First-principles data

crystal, case, theory, remark, segregation energy from a substitutional site in bulk RuAl (negative if bound) (most stable site) [eV]
"RuAl (CsCl prototype), Σ3 (111)[1-10] symmetric tilt grain boundary, Cu on Al site", one segregated atom for every 0.62 nm² of boundary, r²SCAN, not checked against measurements, -0.65